DFT results

With r2SCAN, we obtain for WCrO6 in P4/nmm, No. 129 a mass density of 4.912 g/cc, a ⟨d_NN⟩ of 1.750 Å, an a-axis lattice constant of 5.083 Å, a unit-cell parameter c of 8.684 Å and an average of the 5 shortest interatomic distances from the Cr site of 1.781 Å.

With r2SCAN, we obtain for Ba5Sn in P4/mmm, No. 123 (cell parameters taken from Ba5Ga) a polycrystalline shear modulus in the Voigt-Reuss-Hill approximation of 4.77 GPa, a Young's modulus (Voigt–Reuss–Hill average) of 12.62 GPa, an elastic stiffness coefficient c11 of 23.84 GPa, an elastic stiffness coefficient c12 of 2.90 GPa, an elastic stiffness coefficient c13 of 9.43 GPa and an elastic stiffness coefficient c33 of 16.57 GPa.

Calculations on Cd2Zn4S5Te in P3 (-3% biaxial strain in the (0001) plane) with HSE06 yield a calculated VBM–CBM gap of 2.61 eV.

Calculations on TaW3Se5Te3 in P3m1, No. 156 with rVV10 yield an elastic stiffness coefficient c33 of 46.94 GPa, an elastic stiffness coefficient c44 of 8.14 GPa and a Poisson's ratio (Hill) of 0.284.